Within GGA-PBE, L10-ordered GaMn (FM state) is found to have a net magnetization of 1.21 μ_B/atom.

Within r²SCAN, PtCoFe in P3m1, no. 156 is found to have a net magnetization of 1.71 μ_B/atom.

Within r²SCAN, MoCr3O8 in Cmmm (at 1.5 GPa) is found to have a net magnetization of 0.67 μ_B/atom.

Ti<sub>2</sub>NbMoO<sub>8</sub> in C2/m, no. 12 ((010) plane strained biaxially by -1%) was studied in GGA-PBEsol, where its net magnetization equals 0.17 μ_B/atom.

InZnFeCr in P4mm, no. 99 was studied in PBE+rVV10L, where its net magnetization equals 1.30 μ_B/atom.

Within DFT-LDA, Fe<sub>2</sub>LuLaO<sub>6</sub> in R32, no. 155 is found to have a net magnetization of 0.51 μ_B/atom.

OsFeSr<sub>2</sub>O<sub>6</sub> in P4/mmm, no. 123 (P4/mmm-ordered, unlike-pair fraction 33%) was studied in GGA-PBE (remark: doubtful), where its net magnetization equals 0.47 μ_B/atom.

TaTiPb<sub>2</sub>O<sub>6</sub> in P4/mmm, no. 123 (-1% [100] uniaxial strain) was studied in TPSS (remark: doubtful), where its net magnetization equals 0.07 μ_B/atom.